Calculated properties

Crystal; Space group; System; Method; Calculated E_g [eV]
PbSnTe2; Amm2, No. 38; -; HSE06@PBE; 0.48
CsBeF3(001) surface; P212121, No. 19; t_film = 12.9 Å; HISS; 9.16
EuIrSn2(010) surface; Cmcm, No. 63; t_film = 11.0 Å; GGA-PBEsol; 0.00
TaMoN(010) surface; Cm, No. 8; t_film = 5.9 Å; HSE; 0.00